DFT results

Ba substituting for Cs (site 2 of 2) in monoclinic Cs2GeSe4 (space group C2/m) (sublattice concentration 1/12) was studied in DFT (PBEsol), where its ΔE_sub equals -0.79 eV.

Hf substituting for Ta in A15 Ta3Au (space group Pm-3n) (1 in 24) was studied in r2SCAN+SOC, where its ΔE_sub equals -0.34 eV.

O substituting for N (next to 4 V and 2 W) in V2W2CN3 (space group Fmm2) (1 in 9) was studied in HSE06 hybrid DFT, where its ΔE_sub equals -0.24 eV.

Within r2SCAN+rVV10, Cu substituting for Hf in monoclinic hafnium triselenide (HfSe3) (space group P2_1/m) (sublattice concentration 1/8) is found to have a ΔE_sub of 5.67 eV.

Mg substituting for Ag (4-fold site) in tetragonal BaAg2BiP (space group P4/nmm) (sublattice concentration 1/16) was studied in HSE06 hybrid DFT (remark: doubtful), where its ΔE_sub equals -1.24 eV.

Within DFT (PBEsol), Hf substituting for Ca in ilmenite-type calcium stannate (sublattice concentration 1/6) (remark: doubtful: two programs disagree under PBEsol) is found to have a ΔE_sub of -0.19 eV.

S substituting for P in orthorhombic Ga6N3P2As (space group C222) (sublattice concentration 1/4) was studied in AM05 (remark: doubtful: it includes the strain energy of another functional's geometry), where its ΔE_sub equals 0.25 eV.

Within HSE06 hybrid DFT, Se substituting for F (site 1 of 3) in monoclinic sodium hexafluoroscandate (sublattice concentration 1/24) is found to have a ΔE_sub of 6.27 eV.

Within PET-OMat-S (machine-learned potential), Au substituting for Pd in tetragonal SrCa2Pd2 (space group P4/mbm) (sublattice concentration 1/12) is found to have a ΔE_sub of -0.35 eV.

Within HSE06 hybrid DFT, Te substituting for Bi in tetragonal MgBi2O6 (space group P4_2/mnm) (sublattice concentration 1/8) (remark: doubtful: it includes the strain energy of another functional's geometry) is found to have a ΔE_sub of -1.30 eV.

Mo substituting for Ta in orthorhombic Bi3TaO7 (space group C222_1) (sublattice concentration 1/4) was studied in r2SCAN meta-GGA, where its ΔE_sub equals 3.88 eV.

Within SCAN+rVV10, Fe substituting for Pd in tetragonal BaLa2PdO5 (space group P4/mbm) (sublattice concentration 1/4) (remark: doubtful: it includes the strain energy of another functional's geometry) is found to have a ΔE_sub of -0.81 eV.